{"formula": "F solute at the Σ5(310)[001] STGB in fcc Rh", "case": "A = 0.91 nm² per solute", "xc": "DFT-PBEsol", "remark": "the same calculation in r2SCAN missed its lab check", "impurity segregation energy from substitutional solution in bulk rhodium, energetically most favourable site (negative if bound) [eV]": -1.56}
{"formula": "Si segregant at the N-terminated Rh(111)/TiN(111) coincidence interface", "case": "substituting on the most open Rh site, one solute atom per 1.00 nm², matched at 16:13 surface cells, rotated by 13.9°, TiN strained by -0.4% and -0.4%", "xc": "DFT-r2SCAN", "remark": "not checked against measurements; an idealized interface, with no sites tried inside the TiN", "ΔE_seg (bulk Rh substitutional reference, negative = exothermic segregation) [eV]": -0.11}